{"formula": "W3MoSe8 (tungsten molybdenum selenide)", "sg": "P-6m2", "case": "-3% biaxial (0001) strain at constant perpendicular cell length", "xc": "HSE06@PBE", "calculated smallest direct gap [eV]": 2.109}